Computed values

Within r2SCAN+rVV10, a top Ti atom (originally bonded to 4 O and 2 F) carrying 2 HCOO (the surface has 2 F fewer) on fluorinated anatase TiO<sub>2</sub>(101) (10.3 F nm⁻²) (A = 1.16 nm² per surface cell) is found to have a Bader charge of the Ti atom of 2.38 e, a total Bader charge of the ligands of -1.17 e, an outward displacement of the Ti atom of 0.70 Å, a length of the Ti atom's shortest bond to the surface of 1.94 Å and a number of the Ti atom's remaining bonds to the surface of 3.
the reaction Mo(cyclo[CCHCHCHCH])(CO)2(NO)* → Mo(CO)2(NO)* + cyclo[CCHCHCHCH]* on Mo(321) was studied in harmonic transition-state theory on rev-vdW-DF2 (remark: this method missed its lab check on barriers; an adsorbate's ring lies on the surface, and has nearly left its metal), where its log10 of the forward rate constant in s⁻¹ (200 °C) equals -0.5, its log10 of the forward rate constant in s⁻¹ (300 °C) equals 1.9 and its log10 of the forward rate constant in s⁻¹ (400 °C) equals 3.6.
Within r2SCAN+rVV10, an MFM capacitor at 0 V (ferroelectric: tetragonal P4mm PbZr<sub>0.5</sub>Ti<sub>0.5</sub>O<sub>3</sub> (001), both electrodes: Ir (001)) (17 cation planes thick, ending in PbO, ordered alloy, fcc Ir strained to fit the film, abrupt single-domain model, planes counted from the interface that the polarization points away from) (remark: not checked against measurements) is found to have an out-of-plane polar cation-anion offset in cation plane 1 of 0.57 Å, an out-of-plane polar cation-anion offset in cation plane 2 of 0.34 Å, an out-of-plane polar cation-anion offset in cation plane 3 of 0.49 Å, an out-of-plane polar cation-anion offset in cation plane 4 of 0.36 Å, an out-of-plane polar cation-anion offset in cation plane 5 of 0.49 Å and an out-of-plane polar cation-anion offset in cation plane 6 of 0.37 Å.
Within harmonic transition-state theory on optB88-vdW//rev-vdW-DF2, the reaction Ni(CH2CHCH2)(CH2CHCH)* → Ni(CH2CHCH2)* + CH2CHCH* on Ni/Si-terminated NiSi(010) (axes b < a < c) (remark: the same calculation in rev-vdW-DF2 missed its lab check on barriers) is found to have a log10 of the forward rate constant in s⁻¹ (200 °C) of 6.2, a log10 of the forward rate constant in s⁻¹ (300 °C) of 7.4, a log10 of the forward rate constant in s⁻¹ (400 °C) of 8.3 and a log10 of the backward rate constant in s⁻¹ (300 °C, per site at unit coverages) of 0.9.
a 5-atom Mn cluster on Ta(110) (lowest heaped or upright form) was studied in r2SCAN+rVV10, where its shortest Mn-Mn distance within the cluster equals 2.60 Å, its shortest distance to a surface Ta atom equals 2.60 Å, its net Bader charge on the cluster equals -0.27 e, its net Hirshfeld spin moment on the cluster equals 11.6 μB and its adhesion energy against the free cluster frozen in this shape (positive if bound) equals 11.02 eV.
An O atom (bonded to 1 In, 2 Ga and 1 Zn; 2.64 Å from the defect) at an O vacancy (charge 0; the missing O was bonded to 2 In, 1 Ga and 1 Zn; nearest metals In at 1.7 Å, Ga at 1.8 Å, Zn at 2.2 Å, In at 2.4 Å and In at 3.4 Å) in amorphous In-Ga-Zn oxide (In:Ga:Zn = 3:2:1) was studied in HSE06 on r2SCAN geometries (remark: such values missed their lab check; a learned potential made the glass), where its quadrupole coupling C_Q of ¹⁷O equals 1.97 MHz.
Within HSE06 on r2SCAN geometries, an O atom (bonded to 1 In and 3 Zn; to 1 In and 2 Zn without the defect; 3.73 Å from the defect) at an O vacancy with two H 4.3 Å away (charge 0; as two H on metals; the missing O was bonded to 4 In; the metals nearest to the vacant site are In at 2.2 Å, In at 2.7 Å, In at 2.7 Å, In at 2.9 Å and Zn at 3.0 Å) in amorphous indium zinc oxide with an atomic In:Zn ratio of 1:2 (remark: such values missed their lab check; a learned potential made the glass; includes a lasting rearrangement of the glass) is found to have a quadrupole coupling C_Q of ¹⁷O of 1.39 MHz.
Within PBEsol on HSE06 geometries, Sc<sub>Hf</sub>–C<sub>O</sub> in polar orthorhombic HfO<sub>2</sub> in Pca2<sub>1</sub>, orthorhombic (charge 0, spin 1/2, on the O site with 3 Hf at a mean 2.10 Å, about C1 symmetry, nucleus: Hf with 7 O at 2.03 to 2.25 Å, 4.64 Å from the atom with the most spin) (remark: this charge is never the stable one; the electron may be partly the host's own) is found to have a net spin on the atom (in its Voronoi cell) of 0.004 electrons.
Within transition-state theory on HSE06-D3(BJ)//r2SCAN+rVV10 with a CCSD(T) cluster correction, the reaction O-SiH3* + tBuOH → O-SiH2(OtBu)* + H2 (co-reactant's ligand exchange; following O-H* + SiH3(NiPr2) → O-SiH3* + HNiPr2; the grafted Si is bonded to one O of the surface) on hydroxylated α-cristobalite SiO<sub>2</sub>(101) (single silanols, 4.9 OH/nm²) (lateral cell size 1.63 nm²) (remark: r2SCAN+rVV10 missed its lab check on barriers; a higher saddle may lie on the way) is found to have a log10 of the rate constant of crossing the barrier in s⁻¹ (from the adsorbed state, 100 °C) of -12.1, a log10 of the rate constant of crossing the barrier in s⁻¹ (from the adsorbed state, 200 °C) of -7.2, a log10 of the rate constant of crossing the barrier in s⁻¹ (from the adsorbed state, 300 °C) of -4.1 and a log10 of the rate constant of crossing the barrier in s⁻¹ (from the adsorbed state, 400 °C) of -1.8.
Y<sub>Al</sub>–Si<sub>Al</sub> in corundum (Al<sub>2</sub>O<sub>3</sub>) (lowest-energy structure taken separately for each charge) was studied in HSE (remark: not checked against measurements), where its transition level above valence band (+1/-1) equals 6.68 eV, its pressure coefficient of the transition level's height above the valence band (+1/-1) equals 43 meV/GPa and its pressure coefficient of the transition level's depth below the conduction band (+1/-1) equals 8 meV/GPa.
near-interface V_O in a ZrO<sub>2</sub>/SiO<sub>2</sub>/Si(001) heterostructure (2.7 Å deep in a-SiO<sub>2</sub> beyond interface no. 3 (second interface of SiO<sub>2</sub> with ZrO<sub>2</sub>), 1 Si and 1 Zr around the site) was studied in HSE (remark: one site in one model; includes a wider rearrangement of the stack; this method missed its lab check), where its transition level above valence band of Si (+2/+1) equals 0.37 eV, its transition level below conduction band of Si (+2/+1) equals 0.76 eV, its transition level above valence band of amorphous ZrO2 (+2/+1) equals 3.67 eV, its transition level below conduction band of amorphous ZrO2 (+2/+1) equals 1.40 eV, its transition level above valence band of amorphous SiO2 (+2/+1) equals 4.18 eV and its transition level below conduction band of amorphous SiO2 (+2/+1) equals 3.29 eV.
A gain peak (mostly the C-O stretch of O bonded to C and Ir) in the infrared difference spectrum (after less before, reacting groups only, field normal to the surface, 20 cm-1 line width) of the step Si-H* + Ir(acac)3 → Si-Ir(acac)2* + Hacac on dimerized Si(100) slab (2×1 reconstruction, one terminal H per dimer atom) (A<sub>cell</sub> = 1.2 nm²) was studied in r2SCAN+rVV10 (remark: the product may have lower forms), where its harmonic wavenumber equals 1567 cm-1.
An O atom (bonded to 1 Se at 1.72 Å and 1 Hf at 2.12 Å with an angle of 155°; 0.0 Å from the defect's centre; 0.3 Å into the amorphous HfO2 from the interface) at an O dangling bond (backed by one Hf) (charge +1; 0.3 Å into the amorphous HfO2 from the interface) in a stack of amorphous HfO2 on monolayer WSe2 was studied in HSE06 on HSE06+D3(BJ) geometries (remark: one small model of the interface; includes a wider rearrangement of the stack; atoms move off their sites), where its intrinsic-atomic-orbital (IAO) charge of O (ground state) equals -0.78 e.
Within DFT-LDA, wurtzite-structure Zn<sub>0.67</sub>Mg<sub>0.33</sub>O with 4.17% cation-site occupancy by indium and 2.08% charge-compensating metal-site vacancies (stress-free, Zn<sub>29</sub>Mg<sub>16</sub>In<sub>2</sub>O<sub>48</sub> SQS supercell, one configuration) (remark: not checked against measurements) is found to have a longitudinal sound speed along c at open circuit of 6.42 km/s.
Within harmonic transition-state theory on optB88-vdW//rev-vdW-DF2, the reaction Al(hfac)(CH3)* → Al(CH3)* + hfac* on Al/Cu-terminated η2-CuAl(001) (axes b < c < a) (hfac: hexafluoroacetylacetonate) (remark: the same calculation in rev-vdW-DF2 missed its lab check on barriers; a lower path, on which other bonds change too, may exist) is found to have a log10 of the forward rate constant in s⁻¹ (200 °C) of -7.2, a log10 of the forward rate constant in s⁻¹ (300 °C) of -3.5, a log10 of the forward rate constant in s⁻¹ (400 °C) of -0.9 and a log10 of the backward rate constant in s⁻¹ (300 °C, per site at unit coverages) of 5.1.
Within r2SCAN+rVV10, an O vacancy near the interface of GeO2 on Ge(001) (5.1 Å into the amorphous GeO2 from interface 2, total charge 0, reaction: Ge-Ge + a free H atom → Ge• + H-Ge, or a bridge of H) (remark: one path at one site in one model; a doubtful saddle; may include a change elsewhere in the stack; no saddle lies above both ends; not checked against measurements) is found to have an energy of the transition state relative to the neutral site alone and a free H atom of -0.20 eV.
The etch step *InBr2 + Br2(g) → *InBr2-Br + Br (on 1 As), where Br is shared with In (Br2 splitting its Br-Br bond; once the site has reacted with 2 Br2) on bare InAs(110) (1.57 nm² cell) was studied in r2SCAN+rVV10 (remark: not checked against measurements), where its reaction energy (from the separated reactants to the product) equals -2.95 eV.
Within rev-vdW-DF2, the reaction Ti(N(CH3)2)2Cl2* + SiCl3* → Ti(N(CH3)2)2Cl* + SiCl4* on Si/Ti-terminated C54-TiSi2(131) (axes a < b < c) (remark: this method missed its lab check; close to its periodic image, so may depend on the cell's size; only an estimate, as no saddle converged; further bonds break past the saddle; the top lies below the separated reactants or products) is found to have an activation barrier from the separately adsorbed reactants of 1.34 eV.
Within r²SCAN, O vacancy with added F near the amorphous La<sub>2</sub>O<sub>3</sub>/amorphous SiO<sub>2</sub> interface (1.8 Å deep in a-La<sub>2</sub>O<sub>3</sub>, measured from interface 1) (remark: one site in one model; a lower electronic state wasn't relaxed; not checked against measurements) is found to have a binding energy (positive if bound) relative to interstitial F 5.2 Å into the amorphous La2O3 (Fermi level at the CBM of amorphous La2O3) of 0.24 eV.
Within LAK on r2SCAN geometries, an O atom (bonded to 3 Ga; 3.68 Å from the defect) at an O vacancy (charge +2; the missing O was bonded to 3 Ga; nearest metals Ga at 2.6 Å, Ga at 2.7 Å, Ga at 2.8 Å, Ga at 3.0 Å and Ga at 3.4 Å) in amorphous Ga-Zn oxide (Ga:Zn = 5:1) (remark: such values missed their lab check; a learned potential made the glass) is found to have a quadrupole coupling C_Q of ¹⁷O of -4.48 MHz.
C<sub>O</sub> in monoclinic ZrO<sub>2</sub> (O site, CN = 4 (Zr), d<sub>avg</sub> = 2.21 Å, M = 0 μB (q = 0), 1 μB (q = -1), metastable at q = 0) was studied in HSE (remark: one charge is never the lowest (negative U); a lower electronic state was found; one vibration describes it poorly; such values missed their lab check), where its Huang Rhys factor (charge 0, from the geometry of charge -1) equals 31, its effective phonon energy (charge 0, along the 0/-1 configuration coordinate) equals 50 meV and its effective phonon energy (charge -1, along the 0/-1 configuration coordinate) equals 38 meV.
Ga on In's site next to a vacancy of In in bixbyite In2O3 in Ia-3 (on the In site with 6 O neighbours at a mean 2.19 Å and the In site with 6 O neighbours at a mean 2.19 Å, net spin 3 μB at charge +2 and 2 μB at charge +1) was studied in r²SCAN (remark: the same atoms are lower as another defect; the host also self-traps holes; such energies were too low in their lab check), where its vertical photoionization energy (hole release from charge +2) equals 0.42 eV.
the first transition state in the aqueous cleavage of the Si-O bond of SiH(GeH3)2-OH (a cluster model of SiGe) by OH⁻ (3 further explicit waters, etchant at 1 mol/L, associative path; at this point: Si-O forms) was studied in B3LYP-D4/C-PCM, where its Si-O distance (bond to the leaving group) equals 1.677 Å, its magnitude of the imaginary frequency equals 82 cm-1, its Si-O distance (forming bond) equals 2.565 Å and its angle between the forming bond and the bond to the leaving group equals 77 degrees.
Within HSE, Mo<sub>Si</sub> in 3C-SiC (net magnetization 1 μB (q = +1), 2 μB (q = 0)) (remark: such barriers missed their lab check, and real ones can be far lower) is found to have a classical capture barrier from the configuration-coordinate curves (electron capture at charge +1) of 0.33 eV, a Marcus capture barrier (electron capture at charge +1) of 0.31 eV and a Marcus capture barrier (hole capture at charge 0) of 0.68 eV.
Within DD-r2SCAN, V<sub>Ga</sub>–S<sub>O</sub> in beta-Ga<sub>2</sub>O<sub>3</sub> in C2/m, monoclinic (Ga site with 4 O neighbours at a mean 1.84 Å and O site with 3 Ga neighbours at a mean 1.91 Å, magnetic moment 0 μ_B at q = -1 and 1 μ_B at q = -2, metastable configuration at q = -1) (remark: the same atoms are lower as another defect; a lower electronic state was found; one charge is never the lowest (negative U); from an extrapolated curve; such values missed their lab check) is found to have a relaxation energy (charge -2, from the geometry of charge -1) of 3.47 eV.
Within HSE06 on r2SCAN+rVV10 geometries, polar orthorhombic (Pca21) Hf0.25Zr0.75O2 with Sc on 6.25% of the cation sites and compensating vacancies on 1.56% of the O sites (stress-free, one quasi-random Zr23Hf7Sc2O63 cell, uniform polarization reversal with the polar and spacer layers swapping roles) (remark: not checked against measurements) is found to have a switching barrier of 40.7 meV per formula unit.
Within GGA-PBEsol, Mn<sub>i</sub> in GaP (most stable configuration on the diffusion path) (remark: not checked against measurements) is found to have an isotropic principal value of the elastic dipole (positive if it expands the crystal) (charge +2, Fermi level at the valence band top) of 7.3 eV.
Within GGA-PBEsol, a 4-atom Mg cluster on bare InP(110) (lowest form found, unreacted with the surface) (remark: the same calculation in r2SCAN+rVV10 missed its lab check; the intact adatom is only metastable; a much lower form may have been missed; rests on an intact structure that is metastable against reacting with the surface; the flat form isn't level) is found to have a binding energy per atom against isolated adatoms (positive if bound) of -0.19 eV.
Li on Al's site next to Ti on Al's site in wurtzite AlN in P63mc (charge -2, spin 1/2, about Cs symmetry, nucleus: Ti with 4 N at 1.86 to 2.16 Å, part of the defect and with the most spin) was studied in HSE (remark: not checked against measurements), where its quadrupole coupling eQVzz/h of ⁴⁷Ti equals 25.9 MHz and its field-gradient asymmetry η equals 0.85.
Within r²SCAN, a Ga atom (with a share of the trapped electrons; neighbours O at 1.96, 2.00, 2.02 and 2.02 Å; nearest metal In at 2.77 Å; 1.91 Å from the defect) at an O vacancy holding one H (charge -1; as H on metal; the missing O was bonded to 1 In and 2 Ga; nearest metals In at 1.7 Å, Ga at 1.9 Å, Ga at 2.4 Å, In at 3.2 Å and Ga at 3.4 Å) in amorphous indium gallium oxide with an atomic In:Ga ratio of 2:1 (remark: such values missed their lab check; a learned potential made the glass; it may ionize in a larger cell; metals trap two of the electrons, and in HSE06 such forms are almost never as stable as charge +1) is found to have a quadrupole coupling C_Q of ⁷¹Ga of 10.7 MHz and a field-gradient asymmetry η of 0.28.
Within binary-encounter-Bethe (BEB) theory on G0W0 levels//ωB97X-D3(BJ), gaseous BF3(NCMe) (name: (acetonitrile)trifluoroboron) (remark: not checked against measurements) is found to have an electron-impact ionization rate coefficient (Maxwellian electrons, kT = 2 eV) of 3.7e-17 m³/s, an electron-impact ionization rate coefficient (Maxwellian electrons, kT = 3 eV) of 5.9e-16 m³/s, an electron-impact ionization rate coefficient (Maxwellian electrons, kT = 5 eV) of 6.5e-15 m³/s and an electron-impact ionization rate coefficient (Maxwellian electrons, kT = 10 eV) of 4.9e-14 m³/s.
N<sub>O</sub>–Hf<sub>Al</sub> in rhombohedral perovskite LaAlO<sub>3</sub> (charge state +2) was studied in r²SCAN (remark: such values missed their lab check), where its initial-state O 1s binding-energy shift from the perfect crystal (one atom 3.4 Å from the defect's centre) equals 0.45 eV, its initial-state O 1s binding-energy shift from the perfect crystal (one atom 3.5 Å from the defect's centre) equals 0.15 eV, its initial-state O 1s binding-energy shift from the perfect crystal (one atom 3.6 Å from the defect's centre) equals 0.14 eV, its initial-state O 1s binding-energy shift from the perfect crystal (one atom 4.6 Å from the defect's centre) equals 0.46 eV and its initial-state O 1s binding-energy shift from the perfect crystal (one atom 5.6 Å from the defect's centre) equals 0.45 eV.